Crystal & Space group & Case & Theory & Remark & Magnetic moment [μB/atom] \\
\hline
NdCuPb & P63/mmc & - & DFT (PBEsol) & not the ground state & 1.13 \\
Co4Al3Ge & Pmmm & - & r2SCAN meta-GGA & - & 0.23 \\
Ga4FeMn3Co8 & Pm-3m, cubic & - & r2SCAN meta-GGA & - & 1.19 \\
CuNi4Pt3 & I4/mmm, tetragonal & - & rMS-RPBEl & - & 0.48 \\
IrGdCa2 & Cmcm, orthorhombic & - & rVV10+U & - & 1.81 \\
VTiMnO4 & Cm, monoclinic & +1.6% biaxial strain in the (010) plane & HSE06 hybrid DFT & - & 0.41 \\
Mn2Ni3Au3 & Pmmm & - & HISS & doubtful: it relaxed to a cell whose proportions differ from the given one's by over 8% & 1.53 \\
FeAl (iron monoaluminide) & Pm-3m, cubic & +4.5% shear strain between [001] and [110] & MN15-L & - & 1.10 \\
MnGaCu2Se4 & C2, monoclinic & - & DFT (PBEsol) & - & 0.50 \\
Na3NiO2 & P42/mnm & spins alternating (001) planes & DFT (PBEsol) & - & 0.00 \\
AlNi2Cr & P4/mmm, tetragonal & - & DFT (PBEsol) & - & 0.72 \\
Ga4Ni4Ru3FeMn4 & P-43m, cubic & - & BEEF-vdW & - & 1.01 \\